β-Si₃N₄ (0001) facet functionalized with OH at 6.0/nm² and NH at 6.0/nm², N atom (in C11H24HfN3; bonded to 2 C and Hf; N-C 1.45 Å, N-Hf 2.12 Å) of reacted HfCp(NMe2)3 (turned into C11H24HfN3 (with H from the slab, on O)), coverage = 0.67/nm2 / r2SCAN+rVV10 (remark: the surface is metastable, as it has a lower form; other products may be lower) / height h above the top non-H atom of the adsorbate-free slab: 4.1 Å